sulfur interstitial in the subsurface region of RuAl(100) (Al-terminated), 1.4 S nm⁻², minimum-energy site for 2.15 Å ≤ depth ≤ 4.3 Å by RPBE on rescaled rev-vdW-DF2 geometries (remark: the same calculation in rev-vdW-DF2 missed its lab check on pure metals) => absorption energy (μ_S = E(H2S) − E(H2), gas-phase references, exothermic negative) 3.10 eV, E − E(S on surface) 4.53 eV
hydroxylated monoclinic ZrO2 (-111) facet with 4.5 μ-OH groups per nm², C atom (bonded to 3 H and C) of intact adsorbed acetic acid, areal coverage of 0.75 per square nanometer by r2SCAN+rVV10 (remark: at best metastable, as a reacted form is lower; a bond of the surface opens) => length of the C–H bond 1.09 Å, d_C-C 1.50 Å, vertical position with respect to the top non-H surface atom prior to adsorption 2.5 Å
amorphous In-Ga-Zn oxide (In:Ga:Zn = 3:1:1), In atom (bonded to 5 O; to 6 O without the defect; 2.63 Å from the defect) at an O vacancy (charge 0; the missing O was bonded to 3 In; nearest metals In at 1.7 Å, In at 2.0 Å, In at 2.6 Å, Zn at 3.3 Å and In at 3.6 Å) by LAK on r2SCAN geometries (remark: such values missed their lab check, which had only other elements; a learned potential made the glass) => ¹¹⁵In quadrupolar coupling constant C_Q 306 MHz
Rh-on-Rh(111) thermal ALD (Rh(hfac)(CO)2 → O2 → CH3OH), doses: 10 Pa for 2 s then 100 Pa for 10 s then 100 Pa for 10 s, with 5 s purges, hfac: hexafluoroacetylacetonate by a mean-field microkinetic model on rev-vdW-DF2 (worse than guessing on published processes) (remark: this model missed its lab check; the model has no sink for the precursor's carbon, so any that stays limits growth; no sign that the precursor is stable; rests on which adsorbates are assumed to crowd each other; the precursor may go on decomposing, so the real window may end far lower; the film may be impure) => T_max of the ALD window (temperature scan from 50 to 400 °C) 400 °C
Ga_Al point defect close to the interface of amorphous Al2O3 on amorphous InGaZn4O7, at a depth of 2.0 Å in amorphous Al2O3 from interface 1, 4-fold coordinated by O by r2SCAN (remark: one site in one model; shallow levels aren't counted) => charge state stable throughout the band gap of amorphous InGaZn4O7 0.00 e
amorphous InGaZnO4 bearing 6.9 OH groups per square nanometer, Cl atom (bonded to Si) of intact adsorbed SiH2Cl2, areal coverage of 0.86 per square nanometer by PBEsol ΔSCF on r2SCAN+rVV10 geometries (remark: not checked against measurements; one small patch, and a learned potential made the glass; the surface is metastable, as it has a lower form; at best metastable, as a reacted form is lower) => EB(Cl 2p3/2) − EB(Cl 2p3/2, Cl bonded to Si in SiH2Cl2 gas) -2.09 eV
free pair of neutral silicon and antimony atoms, energies in the center-of-mass system, collision at zero impact parameter, lowest state found by scalar-relativistic r2SCAN (remark: not checked against measurements; the basis may hold a barely bound electron too tightly) => r_min(E = 3000 eV) 0.3733 Å
amorphous In-Ga-Zn-O (In:Ga:Zn = 2:1:1), O atom (bonded to 2 In and 1 Ga at 1.87 to 2.20 Å), defect-free quenched configuration #2 by HSE06 on r2SCAN geometries (remark: such values missed their lab check; a learned potential made the glass) => nuclear quadrupole coupling constant C_Q of ¹⁷O 4.65 MHz
2-QL Ga2S3 film (α-In2Se3 prototype) with AcBbA–BcCaB stacking and a tetrahedral–tetrahedral interface, stacking notation starts at the bottom, capitals mark anions by optB86b-vdW (remark: not checked against measurements; sensitive to the choice of valence shells) => vertical separation between the closest atomic planes of neighboring layers 3.124 Å
interstitial sulfur embedded within a suspended 2H-phase MoS2 monolayer subjected to 2% equibiaxial compression by dielectric-dependent range-separated hybrid r2SCAN => charge state with the lowest formation energy at midgap EF 0.00 e, highest thermodynamically stable charge state 1 e, minimum stable charge state -1 e
gas-phase dissociation nOctSH⁻ (in loosely held pieces) → CH3CH2CH2CH2CH2CH2CH2CH2⁻ + SH, parent molecule: 1-octanethiol by ωB97M-V//ωB97X-D3(BJ) (remark: not checked against measurements; the ion is at best metastable) => E_diss at 0 K 2.64 eV
rutile TiO2 with 1 Al for Ti and 1 Ta for Ti in 8 formula units, lowest arrangement found, (110) film clamped to the lattice of RuO2, space group Cm by r2SCAN+rVV10 (remark: not checked against measurements; for one orientation of the dopants) => maximum displacement d_max of O from its ideal site 0.07 Å